Calculated properties

| Compound | Space group | System | Method | Remark | Result |
|---|---|---|---|---|---|
| Sc4GaAlN6 | C2/m | - | r2SCAN meta-GGA | - | lattice parameter a 15.99 Å; lattice constant b 3.112 Å; c-axis lattice parameter 5.391 Å; calculated density 4.743 g/cc; ⟨dNN⟩ 2.165 Å; average distance between Ga and its 6 nearest neighbours 2.155 Å |
| GaB2As3 | P3m1 | neutral copper interstitial, 24-atom supercell, referenced to the pure elements | optB88-vdW | doubtful: it includes the strain energy of another functional's geometry | formation energy E_f 2.99 eV |